{"formula": "ruthenium metal", "sg": "P63/mmc", "case": "Nb_Ru at the prismatic ⟨a⟩ edge dislocation, b = 1/3⟨11-20⟩, line direction [0001], slip plane (1-100), one defect per 8.5 Å of dislocation line", "xc": "GGA-PBEsol", "dNN(Nb) in the bulk [Å]": 2.66, "q_Löwdin(Nb), bulk [e]": 0.15}
{"formula": "the gas-phase ion-pair formation e⁻ + Ir(CO)3(NO) → Ir(CO)3⁻ + NO⁺ + e⁻", "xc": "PBE0-D3(BJ)//ωB97X-D3(BJ)", "remark": "not checked against measurements", "thermochemical threshold Eth(0 K) [eV]": 9.02}
{"formula": "GaAs", "sg": "F-43m", "case": "in biaxial tension in (110), equal strains in the plane, free along its normal", "xc": "r2SCAN meta-GGA", "lowest vibrational frequency of a small supercell biaxially strained by 14% (rigid translations removed, imaginary shown as negative) [THz]": 1.58}
{"formula": "cobalt metal", "sg": "P63/mmc", "case": "(0001) cleavage through a layer of substitutional Se on Co sites, Γ_Se = 4.78 nm⁻² (1 per 4 primitive 2D cells), cell charge q = 0, cleaved between atomic planes spaced by 1.98 Å", "xc": "GGA-PBEsol", "traction at a rigid opening displacement of 2.2 Å [GPa]": 4.34}
{"formula": "alpha-aluminium oxide", "case": "copper replacing aluminum, charge 0, spin 1, about C3 symmetry, nucleus: O with 4 Al at 1.86 to 1.97 Å, 4.66 Å from the atom with the most spin, mean of 3 alike", "xc": "r2SCAN on HSE06 geometries", "e²qQ/h for ¹⁷O [MHz]": 2.22, "N↑ − N↓ in the atom's Voronoi cell [electrons]": 0.011}
{"formula": "clean TiN(100) surface", "case": "reaction MoO2Br2 → MoO2Br* + Br* at a full inhibitor layer of acetylacetone (enol) (bound by Hacac → C5H7O2* + ½ H2; 3.4 per nm²), A = 1.78 nm² per cell", "xc": "optB88-vdW//r2SCAN+rVV10", "remark": "not checked against measurements", "reaction energy with the products still adsorbed, referenced to the separated reactants [eV]": -0.58}
{"formula": "hydroxylated monoclinic HfO2(-111) surface (2.3 terminal OH/nm², 2.3 bridging OH/nm²)", "case": "C atom (in C8H21HfN2O; bonded to 3 H and C; one of 4 alike) of the adsorbed product of the step O-Hf(NEt2)3* + H2O → O-Hf(NEt2)2(OH)* + HNEt2 (earlier: Hf(NEt2)4 binds at O-H and loses NEt2 as HNEt2), adsorption density 0.76 nm⁻²", "xc": "PBEsol ΔSCF on r2SCAN+rVV10 geometries", "remark": "not checked against measurements; the product may have lower forms", "core-level C 1s binding-energy shift (relative to C bonded to 3 H and C in gaseous Hf(NEt2)4) [eV]": -0.30}
{"formula": "wurtzite AlN", "sg": "P63mc", "case": "O on N's site, charge 0, spin 1/2, about Cs symmetry, nucleus: Al with 1 O at 1.85 Å and 3 N at 1.86 to 1.89 Å, 3.21 Å from the atom with the most spin", "xc": "HSE06 hybrid DFT", "remark": "this charge is never the stable one", "quadrupole coupling constant CQ(²⁷Al) [MHz]": 8.63, "quadrupole asymmetry parameter": 0.46, "N↑ − N↓ in the atom's Voronoi cell [electrons]": 0.011, "Ns↑ − Ns↓ in the atom's PAW sphere [electrons]": 0.003, "p-projected spin magnetization within the atom's PAW sphere [electrons]": 0.004}
{"formula": "2H-molybdenum(IV) selenide", "sg": "P63/mmc", "case": "germanium replacing molybdenum", "xc": "DD-RSH-CAM", "minimum Ge–Se interatomic distance in charge state -1 [Å]": 2.51, "off-center distance of the Ge dopant, charge state -1 [Å]": 0.08, "minimum Ge–Se interatomic distance in charge state -2 [Å]": 2.52, "off-center distance of the Ge dopant, charge state -2 [Å]": 0.07}
{"formula": "Si(100)-(2×1) with the dangling bond of every dimer atom saturated by one H", "case": "Si atom (in C3H7Cl2Si; bonded to C and 2 Cl, and to Si of the surface) of the adsorbed product of the step Si-H* + Si(nPr)Cl3 → Si-Si(nPr)Cl2* + HCl, adsorption density 0.85 nm⁻²", "xc": "r2SCAN ΔSCF on r2SCAN+rVV10 geometries", "remark": "its lab check passed, but had no case like this; the product may have lower forms", "Si 2p3/2 XPS peak position on a binding-energy scale zeroed at the adsorbate-free surface's vacuum level and calibrated with one measured line [eV]": 106.17, "binding energy offset of the silicon 2p3/2 photoemission peak from the substrate's own peak [eV]": 2.33, "Si 2p3/2 XPS shift due to initial-state effects, measured from the substrate's own peak [eV]": 1.35, "Si 2p3/2 XPS shift due to final-state effects, measured from the substrate's own peak [eV]": 0.98}
{"formula": "the gas-phase dissociation RhCl(NH2) → RhCl + NH2", "xc": "ωB97M-V//ωB97X-D3(BJ)", "remark": "not checked against measurements; a ground state's spin is unsure", "bond dissociation energy D_0 [eV]": 2.37}
{"formula": "gas-phase reaction P(vinyl)Cl2 → PCl2 + vinyl", "xc": "ωB97M-V//PBE0-D3(BJ) in PySCF", "remark": "not checked against measurements", "reaction enthalpy for bond cleavage at 298 K [kJ/mol]": 332.4}
{"formula": "SiMe4 adsorbed on Ir(111), with a quarter layer of O in fcc hollows (2×2)", "case": "associative (non-dissociative) adsorption at 0.98 nm⁻²", "xc": "rev-vdW-DF2", "d_min(H_ads-Ir_surf) [Å]": 2.01}
{"formula": "OH-terminated amorphous SiO2 (4.1 OH nm⁻²)", "case": "reaction Ru(C6H6)(chd) → Ru(C6H6)* + chd (Ru(C6H6)(chd) = (benzene)(1,3-cyclohexadiene)ruthenium) at a full inhibitor layer of (dimethylamino)trimethylsilane (bound by SiMe3(NMe2) + H* → SiC3H9* + C2H7N; 2.8 per nm²), less one molecule per cell,, A = 1.45 nm² per cell", "xc": "r2SCAN+rVV10", "remark": "not checked against measurements; one patch of a glass that a learned potential made; the slab has a lower form", "ΔE_rxn (separated reactants → separated products) [eV]": 3.19}
{"formula": "gaseous Zr(vinyl)(OMe)3", "case": "name: trimethoxo(vinyl)zirconium", "xc": "ωB97M-V without VV10//ωB97X-D3(BJ)", "total dipole moment [D]": 2.04}
{"formula": "wurtzite-type GaN with beryllium substituted on 16.7% and tin on 16.7% of the cation sites", "case": "zero external stress, random alloy modelled by one Ga32Be8Sn8N48 SQS, no domain walls", "xc": "r2SCAN meta-GGA", "remark": "not checked against measurements", "e33 piezoelectric coefficient [C/m2]": 0.80, "e31 piezoelectric coefficient [C/m2]": -0.40, "e15 piezoelectric coefficient [C/m2]": -0.24, "effective e31 of a clamped film [C/m2]": -0.61}
{"formula": "O vacancy near the interface of a HfO2 and SiO2 bilayer on Si(001), HfO2 outermost", "case": "1.1 Å into the amorphous HfO2 from interface 2, the first interface of SiO2 with HfO2, total charge +1, reaction: H in the O vacancy → the vacancy + H on a nearby anion", "xc": "r2SCAN meta-GGA", "remark": "one path at one site in one model; the products have a lower arrangement; not checked against measurements", "energy of the transition state relative to the final state [eV]": 0.42, "EFS − EIS [eV]": 2.71}
{"formula": "BH2Cl adsorbed on the W(110) surface", "xc": "optB88-vdW//rev-vdW-DF2", "remark": "the same calculation in rev-vdW-DF2 missed its lab check on binding energies", "ΔG of adsorption at 200 °C and a pressure of 10 Pa, harmonic adsorbate model [eV]": -1.41, "ΔG of adsorption at 300 °C and a pressure of 10 Pa, harmonic adsorbate model [eV]": -1.14, "ΔG of adsorption at 400 °C and a pressure of 10 Pa, harmonic adsorbate model [eV]": -0.88}
{"formula": "the gas-phase reaction MoCp2 + HOSiH2OSiH2OH → MoH(OSiH2OSiH2OH)Cp2", "case": "second reactant: a molecular model of a pair of neighbouring silanols; surface modeled: silica", "xc": "PBE0-D3(BJ)//ωB97X-D3(BJ)", "remark": "not checked against measurements", "reaction enthalpy ΔHr (298 K) [kJ/mol]": -125.5}
{"formula": "alpha-trisilicon tetranitride", "sg": "P31c", "case": "rhodium replacing silicon, 6c site, 4-fold coordinated by nitrogen, average site–N distance 1.74 Å", "xc": "r2SCAN with HSE06 band edges", "remark": "such peaks were too low in GaN", "vertical emission energy for radiative electron capture by the 0 state [eV]": 2.56}
{"formula": "CH on Al-terminated Al3Ti(110)", "xc": "r2SCAN+rVV10//rev-vdW-DF2", "remark": "the same calculation in rev-vdW-DF2 missed its lab check", "formation energy ΔEf with respect to gaseous CH4 and H2 [eV]": 1.32}
{"formula": "substitutional Al on an Ga site near the amorphous SiO2/amorphous InGaZnO4 interface", "case": "6.4 angstroms inside the InGaZnO4 (amorphous) from interface 1", "xc": "r2SCAN meta-GGA", "remark": "one site in one model; shallow levels aren't counted", "only stable charge state within the gap of amorphous InGaZnO4 [e]": 0.00}
{"formula": "amorphous Si2N2O with NH2, OH and NH surface densities of 1.7, 3.4 and 3.4 nm⁻², respectively", "case": "etch step (*NH)(*O)SiF2 + HF(g) + HF(g) → (*O)SiF3···*NH2 + HF(g) (HF adding across the Si-N back bond, with a second HF as the proton's relay; once the site has reacted with 1 HF), Si site with initial bond lengths Si–F 1.58 and 1.60 Å, Si–O 1.62 Å, Si–N 1.68 Å, 1.18 nm² cell", "xc": "r2SCAN+rVV10", "remark": "one patch of a glass that a learned potential made; one site of one small amorphous model; the surface is metastable, as it has a lower form; so low a frequency is only rough", "lower bound on the magnitude of the TS imaginary frequency [cm⁻¹]": 85}
{"formula": "Al substituting for Co at the CoAl(110)/Si-terminated 3C-SiC(111) coincidence interface", "case": "preferred site, one antisite defect in every 0.90 nm², 8:11 surface cells coincident, 12.4° twist, SiC lattice strained by 3.1% and -3.3%", "xc": "r2SCAN meta-GGA", "remark": "an idealized interface, with no sites tried inside the SiC; the host has moments that may be an artifact; may not be fully relaxed; the interface was relaxed in a higher electronic state", "nearest-neighbor Al-Al separation around the Al antisite [Å]": 2.54, "shortest Al-Co bond length at the antisite atom [Å]": 2.56, "shortest Al-Si bond length at the antisite atom [Å]": 2.58, "shortest Al-C bond length at the antisite atom [Å]": 2.63, "Bader atomic charge, Al antisite atom [e]": 1.18, "volume of the Voronoi cell centered on the antisite Al atom [Å^3]": 13.5}
{"formula": "gaseous ZnPh2", "case": "name: diphenylzinc", "xc": "ωB97X-D3(BJ)", "central atom–ligand distance d(Zn–C) [Å]": 1.933, "bond angle ∠(C–Zn–C) [deg]": 180}
{"formula": "reaction TiI4(gas) + 4 SiH2Cl2(gas) ⟶ TiSi2(solid) + 2 SiCl2(gas) + 4 HCl(gas) + 4 HI(gas)", "xc": "RPBE//rev-vdW-DF2", "remark": "this method missed its lab check, putting depositions too far uphill", "electronic energy change of the reaction, ΔE [eV]": 8.33, "Gibbs free energy of reaction at 200 °C and 1 bar partial pressure of each gas [eV]": 4.88, "Gibbs free energy of reaction at 300 °C and 1 bar partial pressure of each gas [eV]": 4.23, "Gibbs free energy of reaction at 400 °C and 1 bar partial pressure of each gas [eV]": 3.59}
{"formula": "low-density a-InGaZnO4 (ρ = 5.24 g/cm³)", "case": "In atom (neighbours O at 2.05, 2.05, 2.10 and 2.10 Å; nearest metal Zn at 3.24 Å; 3.48 Å from the defect) at interstitial H (charge 0; as H on metal; nearest metals In at 2.3 Å, Ga at 3.1 Å, In at 3.1 Å, Zn at 3.2 Å and In at 3.2 Å)", "xc": "r2SCAN meta-GGA", "remark": "a learned potential made the glass; this form is never the stable one in HSE06", "Ns↑ − Ns↓ in the atom's PAW sphere [electrons]": -0.001, "p-projected spin density integrated over the atomic PAW sphere [electrons]": -0.001, "nd↑ − nd↓ in the atom's PAW sphere [electrons]": 0.000}
{"formula": "the gas-phase dissociation ZrCl3(OSiMe3)⁻ → ZrCl3 + OSiMe3⁻", "xc": "ωB97M-V//ωB97X-D3(BJ)", "remark": "not checked against measurements", "dissociation energy D_0 [eV]": 4.01}
{"formula": "aqueous half-reaction [Co(OH)4(H2O)2]⁻ + e⁻ ⇌ [Co(OH)4]²⁻ + 2 H2O", "xc": "PBE0-D3(BJ)/SMD//B3LYP-D4 with no outer waters and a literature proton hydration energy", "remark": "the same calculation in ωB97M-V/SMD missed its lab check; the method's mean absolute error on like measurements is 0.38 V", "standard half-cell reduction potential versus SHE [V]": 0.87}
{"formula": "neutral Cr atom interacting with a neutral W atom in vacuum", "case": "most stable electronic state found, E = 0 for the dissociated atoms", "xc": "scalar-relativistic r2SCAN", "remark": "not checked against measurements", "interaction energy at a separation of 0.3 Å [eV]": 9827.4, "interaction energy at a separation of 0.35 Å [eV]": 6540.7, "interaction energy at a separation of 0.4 Å [eV]": 4442.6, "interaction energy at a separation of 0.45 Å [eV]": 3090.5, "interaction energy at a separation of 0.5 Å [eV]": 2208.5, "interaction energy at a separation of 0.6 Å [eV]": 1194.6}
{"formula": "*CCHCHCHCHC + *O → *CCHCHCCHC + *OH on Rh(111)", "xc": "RPBE//rev-vdW-DF2", "E_act vs. separately adsorbed reactants [eV]": 1.31}
{"formula": "atomic O adsorbed on fluorinated rutile TiO2(110), with 5.2 terminal F and 5.2 bridging F per nm²", "case": "0.87/nm² coverage", "xc": "ωB97M-V//r2SCAN+rVV10", "remark": "not checked against measurements; depends on the slab's thickness; the surface is metastable, as it has a lower form", "electronic adsorption energy ΔE_ads, exothermic negative [eV]": -1.06, "binding energy relative to ½ O2 (negative = more stable than ½ O2) [eV]": 1.61}